Calculated properties

formula & case & functional & net rise of the SiCl over the first 9.84 fs [angstrom] & net rise of the SiCl over the first 20.49 fs [angstrom] & net rise of the SiCl over the first 34.32 fs [angstrom] & net rise of the SiCl over the first 50.8 fs [angstrom] & net rise of the SiCl over the first 68.78 fs [angstrom] & net rise of the SiCl over the first 90.39 fs [angstrom] \\
\hline
pristine Si(100) in the p(2×2) buckled-dimer reconstruction after an uptake of 1.7 Cl atoms nm⁻² & recoil ejection of SiCl from the surface, one run with SiCl recoiling as a unit at an initial 9.227 eV along the outward normal, bound to the surface by 3 Si–Si bonds, its Si starting 1.93 Å below the uppermost atom, 1.18 nm² supercell at 0 K & r2SCAN molecular dynamics & 0.51 & 1.01 & 1.55 & 2.07 & 2.55 & 3.01 \\